Computed values

## Al(MeC(NMe)2)(CH3) adsorbed on Al-terminated Ni2Al3(10-11), Me-amd: N,N'-dimethylacetamidinate
rev-vdW-DF2 results
C–C bond distance in the adsorbate: 1.52 angstrom